Computed values

non-crystalline In–Ga–Zn oxide with [In]:[Ga]:[Zn] = 2:1:2, O atom (bonded to 1 In, 1 Ga and 2 Zn; 2.74 Å from the defect) at an O vacancy (charge 0; the missing O was bonded to 2 In, 1 Ga and 1 Zn; nearest metals Zn at 1.5 Å, Ga at 1.6 Å, In at 2.7 Å, In at 2.7 Å and Zn at 3.2 Å) by r2SCAN (remark: such values missed their lab check; a learned potential made the glass) → oxygen-17 quadrupolar coupling C_Q -4.21 MHz, η_Q 0.25
β2(2×4) GaAs (001) slab with an otherwise bare surface, reaction H2(g) + CH3* → H* + CH4(g) (exchange with a surface group; the molecule's H atom bonds to the surface group's C atom, and the rest of the molecule stays on the surface) at a surface Ga atom at the trench's edge, H* on an As next to the site, 2.55 nm² cell by r²SCAN+rVV10 → d(H–H) at the TS (bond cleaved) 1.02 Å, lower bound on the imaginary vibrational wavenumber of the transition state 1210 1/cm
clean Rh(111), reaction CCTBA → CO* + C11H10Co2O5* (dissociative adsorption), cell cross-section 0.99 nm² parallel to the surface by r²SCAN+rVV10 (remark: r2SCAN+rVV10's magnetism here may be an artefact) → transition-state Bader charge of the reacting Rh atom 0.07 e, transition-state Bader charge of the reacting Co atom 0.63 e, transition-state Bader charge of the reacting C atom 0.63 e
a-Al₂O₃-coated a-InGa₃Zn₂O₈, O atom (bonded to 1 Ga at 1.84 Å and 2 Zn at 1.89 to 1.92 Å; 2.7 Å from the defect's centre; 1.4 Å into the amorphous InGa3Zn2O8 from the interface) at a Ga vacancy with added H (charge -2; 1.6 Å into the amorphous InGa3Zn2O8 from the interface) in a stack by PBEsol ΔSCF on HSE06 geometries (remark: atoms' shifts narrowly missed their lab check; one small model of the interface; includes a wider rearrangement of the stack; atoms move off their sites) → O 1s core-level shift with respect to the mean binding energy in the interior of a-InGa₃Zn₂O₈ without the defect -1.24 eV, O 1s ΔBE (initial-state part, ref. mean BE inside a-InGa₃Zn₂O₈ without the defect) -1.41 eV, O 1s final-state shift, referenced to the mean peak position in the interior of the pristine amorphous InGa₃Zn₂O₈ 0.17 eV
amorphous In-Ga-Zn oxide (In:Ga:Zn = 3:2:1), O atom (neighbours Ga at 1.84 Å (which has 4 O), In at 2.11 Å (6 O), In at 2.14 Å (5 O); 2.73 Å from the defect) at an O vacancy (charge 0; the missing O was bonded to 1 In and 2 Ga; nearest metals In at 1.7 Å, Ga at 1.8 Å, Ga at 2.6 Å, Ga at 3.1 Å and In at 3.8 Å) by r²SCAN ΔSCF (remark: not checked against measurements; a learned potential made the glass) → O 1s BE shift vs. mean O BE of the defect-free film 0.01 eV
zinc blende ZnSe, nitrogen substituting for selenium complexed with lithium substituting for zinc (NSe–LiZn), charge -1, C3v symmetry, local vibrational mode: the highest of 3, 2-fold degenerate by r2SCAN (remark: the cell may be too small) → ν_harm 526 1/cm, vibrational wavenumber in the harmonic approximation using a cell with 64 sites and a single k point 529 1/cm, harmonic LVM frequency (defect nitrogen as ¹⁵N instead of ¹⁴N) 509 1/cm
dissociation of adsorbed HCOOH into adsorbed COOH and H on CH₂CHCHCH₂-precovered Ru(0001) (2.0 CH₂CHCHCH₂ per nm²), 1.02 nm² of surface per periodic cell by harmonic transition-state theory on rev-vdW-DF2 (remark: this method missed its lab check on clean surfaces' barriers; any barrier to entering the layer is left out) → log10 of the reactive sticking coefficient at 300 °C, neglecting site blocking by the layer 0.0
gaseous As(CF3)2, name: bis(trifluoromethyl)arsenic by G0W0@ωB97X-D3(BJ)//ωB97X-D3(BJ) (remark: not checked against measurements) → BE of occupied level 13 (levels counted from the highest, degeneracies grouped) 21.9 eV, BE of occupied level 14 (levels counted from the highest, degeneracies grouped) 23.7 eV, BE of occupied level 15 (levels counted from the highest, degeneracies grouped) 24.1 eV, BE of occupied level 16 (levels counted from the highest, degeneracies grouped) 24.2 eV, BE of occupied level 17 (levels counted from the highest, degeneracies grouped) 38.4 eV, BE of occupied level 18 (levels counted from the highest, degeneracies grouped) 41.1 eV
amorphous In-Ga oxide (In:Ga = 1:5), Ga atom (bonded to 4 O; 3.60 Å from the defect) at an O vacancy (charge +2; the missing O was bonded to 1 In and 2 Ga; nearest metals Ga at 2.1 Å, Ga at 2.4 Å, In at 2.5 Å, Ga at 3.6 Å and Ga at 3.6 Å) by LAK on r²SCAN geometries (remark: such values missed their lab check; a learned potential made the glass; includes a lasting rearrangement of the glass) → ⁷¹Ga C_Q -20.7 MHz
Ta replacing Hf together with N replacing O, at the 180° domain wall on (100) in polar orthorhombic HfO₂ (Pca2₁), tetragonal pattern reversed, polar layers in register, charge 0, defect at (0, 0, 0) and (0.25, -0.25, 0.25) in the non-polar parent cell, 3-fold O site, one defect per 51 Å² of wall, wall moving with O crossing the cation plane by HSE06 on r²SCAN+rVV10 geometries (remark: not checked against measurements; the wall slides freely from some places) → highest overall energy barrier for domain-wall motion past the defect in the easier direction 0.287 eV, highest overall energy barrier for domain-wall motion past the defect in the harder direction 0.358 eV
hexagonal niobium disilicide (P6₂22), gold hopping between interstitial positions by r2SCAN → Au magnetic moment at the saddle point 0 μB, relaxation volume at the saddle point 22.5 Å³, shortest Au–Si separation in the transition-state geometry 2.55 Å, shortest Au–Nb separation in the transition-state geometry 2.74 Å
(111) surface of germanium with every outermost atom terminated by a single hydrogen atom, etch step (*Ge)GeCl3 + HF(g) + H2O(g) → *GeH + GeCl3F(g) + H2O(g) (HF breaking the last Ge-Ge back bond, with H2O as the proton's relay), computational cell spanning 1.25 nm² in the surface plane by r²SCAN+rVV10 (remark: its k-points omit Γ, so the gap may be too wide) → energy of the highest occupied state of the initial slab, referenced to vacuum -5.34 eV, slab conduction band minimum (CBM) including surface states, relative to vacuum, before reaction -3.85 eV, top of the slab's occupied states relative to vacuum at the end of the step, with any evolved gas removed -4.69 eV
Si₂H₆* → SiH₃SiH₂* + H* on the Si-terminated tetragonal MoSi₂(112) surface with 9.7 CO/nm² preadsorbed, 1.24 nm² of surface per periodic cell by harmonic transition-state theory on r²SCAN+rVV10//rev-vdW-DF2 (remark: the same calculation in rev-vdW-DF2 missed its lab check on clean surfaces' barriers; the layer has a lower arrangement that the search missed; the surface itself rearranges; the layer rearranges into a higher form than its reference, and a lower one may exist; may include a further rebuilding of the surface; a lower path may have been missed; any barrier to entering the layer is left out) → log10 of the reactive sticking coefficient at 300 °C, neglecting site blocking by the layer -24.4
Ge dangling bond bonded to two Si atoms and one Ge atom near the interface between SiO₂ and fully relaxed Si₀.₅Ge₀.₅(001), 1.4 Å into the Si0.5Ge0.5 from interface 1, total charge 0, reaction: Ge-F + H2O → Ge-OH + HF by HISS + transition-state theory with a kT/h prefactor (remark: one path at one site in one model; not checked against measurements) → lg(k_f/s⁻¹), ZPE-corrected, at 125 °C -1.4, lg(k_f/s⁻¹), ZPE-corrected, at 400 °C 4.7, decadic logarithm of the ZPVE-corrected rate constant of the reverse reaction in s⁻¹ at 125 °C 0.4, decadic logarithm of the ZPVE-corrected rate constant of the reverse reaction in s⁻¹ at 400 °C 5.7
Pt2Al3 (P-3m1), free-standing 0.44 nm thick (10-10) film, 4 atomic layers, both faces Al-terminated by PBEsol on rescaled r²SCAN geometries → DOS at E_F 0.332 states/(eV atom)
gallium zinc oxide (amorphous, 1 Ga per 1 Zn), O atom (bonded to 2 Ga and 2 Zn at 1.89 to 2.07 Å), defect-free, melt-quenched sample 3 by r2SCAN (remark: such values missed their lab check; a learned potential made the glass) → oxygen-17 quadrupolar coupling C_Q 2.08 MHz, η_Q 0.56